clean Ru(0001), Hf(NO3)4 adsorbed on a full inhibitor layer of acetylacetone (enol) (bound by Hacac → C5H7O2* + ½ H2; 2.5 per nm²), surface cell area 1.57 nm² / transition-state theory on optB88-vdW//r2SCAN+rVV10 (remark: not checked against measurements; it binds more strongly between the inhibitors; the adsorbed precursor is ionized, so this holds only at about one per cell; with estimated vibrations) / Arrhenius activation energy of molecular desorption (250 °C): 1.08 eV / log10 of the rate constant of molecular desorption in s⁻¹ (150 °C): 4.8 / log10 of the rate constant of molecular desorption in s⁻¹ (250 °C): 7.2 / log10 of the rate constant of molecular desorption in s⁻¹ (350 °C): 8.9
monoclinic nickel telluride Ni3Te2 in P21/m, No. 11, crystal structure from r2SCAN, cell edges b, a, c in order of increasing length / r2SCAN + Boltzmann transport with a constant mean free path (remark: not checked against measurements) / transverse orbital magnetoresistance Δρ/ρ (averaged over three axes, with field times mean free path at 100 T nm): 2.4 % / transverse orbital magnetoresistance Δρ/ρ (averaged over three axes, with field times mean free path at 1000 T nm): 55 % / longitudinal orbital magnetoresistance Δρ/ρ (averaged over three axes, with field times mean free path at 100 T nm): 1.3 % / longitudinal orbital magnetoresistance Δρ/ρ (averaged over three axes, with field times mean free path at 1000 T nm): 27 %
CH2C(CH)NH2* dissociation to CH2C(C)NH2* and H* on the Mo/N termination of β-Mo2N(001) / harmonic transition-state theory on RPBE//rev-vdW-DF2 (remark: the program warned about an electronic state) / log10 of the forward rate constant in s⁻¹ (200 °C): 10.2 / log10 of the forward rate constant in s⁻¹ (300 °C): 10.7 / log10 of the forward rate constant in s⁻¹ (400 °C): 11.1 / log10 of the backward rate constant in s⁻¹ (300 °C, per site at unit coverages): 9.2
hexagonal gallium(III) nitride, point defect As_N, 1 × 10²⁰ cm⁻³ defects in the +1 charge state, 1 unpaired electron each, excluding scattering by free carriers / HSE06 (partly with r2SCAN force constants) + T-matrix and Boltzmann transport (remark: the same calculation in r2SCAN missed its lab check on dopants that give free carriers; leaves out scattering by the defect's spin or reorientation; rough, as its electronic state depends on the k-points) / mean phonon-defect scattering rate from the mass change alone (1 THz): 0.034 ns⁻¹ / mean phonon-defect scattering rate from the mass change alone (1.5 THz): 0.18 ns⁻¹ / mean phonon-defect scattering rate from the mass change alone (2 THz): 0.62 ns⁻¹ / mean phonon-defect scattering rate from the mass change alone (3 THz): 4.3 ns⁻¹ / mean phonon-defect scattering rate from the mass change alone (4 THz): 22 ns⁻¹ / mean phonon-defect scattering rate from the mass change alone (6 THz): 12 ns⁻¹
gas-phase abstraction Ru(CH3)Cp(CO)2 + H → Ru(CH2)Cp(CO)2 + H2 / PBE0-D3(BJ)//ωB97X-D3(BJ) (remark: the same calculation in ωB97M-V missed its lab check on transition metals' reaction enthalpies) / reaction enthalpy at 298 K: -12.6 kJ/mol
gas-phase dissociative electron attachment e⁻ + Mn(MeCp)(CO)2 → Mn(CO)2 + MeCp⁻ / PBE0-D3(BJ)//ωB97X-D3(BJ) (remark: not checked against measurements; a ground state's spin is unsure) / thermochemical threshold energy at 0 K: 1.76 eV
monoclinic HfO2(010) between W(110) electrodes, W atom (bonded to 2 O at 2.21 to 2.23 Å, 7 W at 2.74 to 3.35 Å and 1 Hf at 3.61 Å; in the electrode's outer plane) in a stack / DFT-r2SCAN (remark: one small model of the interface) / Bader charge of W (ground state): 0.42 e
YAG (yttrium aluminum garnet), point defect C_i / r2SCAN with HSE06 band edges (remark: a lower state may be missing) / highest stable charge: 4 e / lowest stable charge: -2 e
Ta in Im-3m, Sn on Ta's site at the coherent twin boundary on (112), after sliding sideways from the ideal structure / DFT-r2SCAN / Bader charge of Sn (on the site nearest the fault plane): -0.81 e / distance from Sn to its nearest atom (on the site nearest the fault plane): 2.902 Å / Bader charge of Sn (far from the fault): -0.83 e / distance from Sn to its nearest atom (far from the fault): 2.945 Å / relaxation volume (far from the fault): 2.8 Å³
monoclinic zirconium dioxide in P21/c, No. 14, (Al_Zr–H_i) defect complex, charge -2, atom: O with 1 Al at 1.87 Å and 3 Zr at 2.19 to 2.31 Å, 1.9 Å from the defect / PBEsol ΔSCF on r2SCAN geometries (remark: such values missed their lab check) / core-level O 1s binding-energy shift (relative to the same site in the perfect crystal): -0.68 eV / core-level O 1s binding-energy shift (relative to the mean over O's sites in the perfect crystal): -0.46 eV
Al_Ga with added H near the a-Al2O3/a-InGa3Zn2O8 interface, depth in a-InGa3Zn2O8 = 2.1 Å, relative to interface 1 / DFT-HSE06 (remark: one site in one model; shallow levels aren't counted) / stable charge across the gap of amorphous InGa3Zn2O8: 1 e
HfO2/SiO2 on Si0.75Ge0.25(001) strained to Si, Si atom (bonded to 1 H at 1.49 Å, 2 Si at 2.36 to 2.44 Å and 1 Ge at 2.41 Å; 0.5 Å into the Si0.75Ge0.25 from the Si0.75Ge0.25/SiO2 interface at the channel's upper face) in a stack / HSE06 ΔSCF (remark: atoms' shifts narrowly missed their lab check; one small model of the interface; the alloy is an ordered stand-in; the frozen core made Si's shifts 12% too large in test molecules) / core-level Si 2p binding-energy shift (relative to the mean line inside the Si0.75Ge0.25): 0.24 eV
gaseous Rh(Me-amd)⁺, doublet, cation of: (N,N'-dimethylacetamidinato)rhodium / ωB97M-V//ωB97X-D3(BJ) / electronic energy of the quartet relative to the doublet: 0.44 eV
interstitial O in amorphous In-Ga-Zn-O with an In:Ga:Zn atomic ratio of 1:4:1, O_a–O_b peroxo species when q = 0, r(O_a–Ga) = 1.90 Å, r(O_a–Zn) = 2.00 Å, r(O_b–Ga) = 2.00, 2.18 Å / HSE06 (relaxed in HSE06) (remark: a learned potential made the glass; not checked against measurements, and a related check on crystals missed; the RPA puts such levels lower in energy; one site in one model) / transition level below conduction band (0/-2): 1.76 eV
reaction 3 RhCl(PF3)2(g) + 11/6 Si3H8(g) → Rh3Si4(s) + 6 PF3(g) + 3/2 SiCl2(g) + 22/3 H2(g) / ωB97M-V with measured sublimation enthalpies and rev-vdW-DF2's formation energy of the solid (remark: this method missed its lab check) / reaction enthalpy at 298 K: -8.21 eV
cubic nickel disilicide (NiSi2) in Fm-3m, No. 225, (221) slab, outer planes as cut: Ni/Si2/Ni/Si2 at depths of 0.0/0.5/0.9/1.4 Å / r2SCAN+rVV10//rev-vdW-DF2 (remark: not checked against measurements) / surface energy (at mid-range chemical potentials): 1.72 J/m2
isolated neutral Br–Br diatomic system, different orbitals for different spins, lowest state found / scalar-relativistic r2SCAN / net number of unpaired spins (0.8 Å apart): 0.00 / net number of unpaired spins (0.9 Å apart): 0.00 / net number of unpaired spins (1 Å apart): 0.00 / net number of unpaired spins (1.1 Å apart): 0.00 / net number of unpaired spins (1.2 Å apart): 0.00 / net number of unpaired spins (1.3 Å apart): 0.00
freestanding (110)-oriented tetragonal HfO2 (P42/nmc) thin film with a thickness of 6 cation layers, indices for (a, b, c) = (3.6, 3.6, 5.2) Å, 2 H2O(ads) per 26 Å² on each side / LDA on r2SCAN+rVV10 geometries (remark: not checked against measurements; it may have no barrier to the lower form; only metastable) / energy relative to the bulk monoclinic (P21/c) phase and free H2O at 0 K: -68.5 meV per cation
reaction CF3CH=CF2(g) + e⁻ → CF2CHCF2(g) + F⁺(g) + 2e⁻, parent molecule: 1,1,3,3,3-pentafluoropropene / PBE0-D3(BJ)//ωB97X-D3(BJ) / thermochemical threshold energy at 0 K: 22.22 eV
chromium-doped tetragonal Hf0.5Zr0.5O2 (space group P42/nmc) with Cr on 18.8% of its cation sites and compensating vacancies on 4.69% of its O sites, unstressed, disorder represented by a single Hf13Zr13Cr6O61 quasirandom cell / r2SCAN+rVV10 (remark: the tetragonal cell is distorted, and is tetragonal only on average) / density: 7.573 g/cm³ / effective polar phonon frequency: 275 cm-1
H/Si(110) (H-capped everywhere but the reacting site), cell's unreacted Si-H bonds (9, held in place) around the step SiH2CH3* → SiH* + CH4(g) (at two bonded surface atoms (Si-SiH2CH3 and Si-H)), 1.3 nm² surface cell / PBEsol Born charges (remark: not checked against measurements; rough, from few k-points) / summed infrared intensity of their stretches (before the step, field normal to the surface): 56 km/mol
gas-phase dissociative ionization e⁻ + SnMe3(NSi2H6) → SnMe3⁺ + NSi2H6 + 2 e⁻ / B2GP-PLYP-D3(BJ)//ωB97X-D3(BJ) (remark: not checked against measurements) / thermochemical threshold energy at 0 K: 10.18 eV
the reaction Al(CH2CHCH2)(CH3)* → Al(CH3)* + CH2CHCH2* on Al/Ni-terminated NiAl(110) / rev-vdW-DF2 (remark: this method puts whole depositions too far uphill) / reaction energy (each species adsorbed separately): 0.00 eV
a-InGaZnO4 (cooling rate 3 K/ps), 11 non-hydroxyl O atoms (those within 4 Å of the defect) at interstitial H (charge +1; as a hydroxyl; nearest metals Zn at 2.5 Å, Zn at 2.6 Å, In at 2.7 Å, Zn at 2.9 Å and Zn at 3.0 Å) / DFT-r2SCAN (remark: not checked against measurements; a learned potential made the glass; without the cell's charged background, about 0.2 eV higher per unit of positive charge) / mean initial-state O 1s binding-energy shift (relative to the same atoms without the defect): 0.05 eV
yttrium-doped tetragonal Hf0.5Zr0.5O2 (space group P42/nmc) with Y on 12.5% of its cation sites and compensating vacancies on 3.12% of its O sites, on a (111) polar-phase template at 0% epitaxial strain, in its own energetically favored orientation, one Hf14Zr14Y4O62 quasirandom configuration / DFT-PBEsol (remark: not checked against measurements; the tetragonal cell is distorted, and is tetragonal only on average) / mean optical permittivity: 5.20
F substituting for one Ni atom 2.0 Å beneath the (111) surface of ferromagnetic Ni / r2SCAN+rVV10 on rescaled rev-vdW-DF2 geometries (remark: the same calculation in rev-vdW-DF2 missed its lab check on pure metals) / substitution energy (F taken from gaseous HF minus ½ H2, Ni returned to ferromagnetic solid Ni): 2.74 eV / segregation energy (from the like site 4.0 Å deep, negative if this site is favored): -0.32 eV
monolayer α-In2Se3, under -4% biaxial strain, relaxed from a polar initial structure, fourfold-coordinated metal at the bottom and sixfold-coordinated metal on top / DFT-PBEsol (remark: not checked against measurements; another form is lower than the polar one) / lattice constant: 3.863 Å / thickness between its outer atomic planes: 6.95 Å / height of the middle anion above the metals' mean: 0.399 Å / out-of-plane 2D polarization (positive upward): -11.20 pC/m / electrostatic potential step (vacuum above minus below): -1.265 V / mean in-plane 2D stress (positive if tensile): -4.48 N/m
the gas-phase reaction SiH3(CF3) → SiH2 + CHF3 / CCSD(T)//PBE0-D3(BJ) (remark: the same calculation in ωB97M-V missed its lab check) / activation enthalpy at 298 K (one step): 302.5 kJ/mol
amorphous In2O3 (a-In2O3), O atom (bonded to 4 In; 3.58 Å from the defect) at interstitial H (charge +1; as a hydroxyl; nearest metals In at 2.4 Å, In at 2.4 Å, In at 2.8 Å, In at 2.9 Å and In at 3.3 Å) / LAK on r2SCAN geometries (remark: such values missed their lab check; a learned potential made the glass) / quadrupole coupling C_Q of ¹⁷O: -1.01 MHz
an antiparallel bilayer of H-WTe2 on H-MoTe2 in AbA BaB stacking, sites lettered from the bottom, anions in capitals, strained to a common lattice / HSE06 on r2SCAN+rVV10 geometries (remark: not checked against measurements) / theoretical band gap: 1.32 eV
Ga-substituted wurtzite Al0.67Sc0.33N (16.7% cation-site substitution), (0001)-oriented film at -2% epitaxial strain, biaxial, one Al24Sc16Ga8N48 special quasirandom structure, uniform switching through the hexagonal layered (h-BN-type) phase / DFT-PBEsol (remark: not checked against measurements) / switching barrier: 371.9 meV per formula unit / energy of the reversed state relative to the start, with the dopants left in place: 1.3 meV per formula unit
Mn at the Σ13 (510)[001] symmetric tilt grain boundary in fcc Cu, substituting for Cu 1.9 Å from the boundary plane, one solute atom per 0.98 nm² / DFT-r2SCAN (remark: this method missed its lab check) / segregation energy from a substitutional site in bulk Cu (negative if bound): -0.07 eV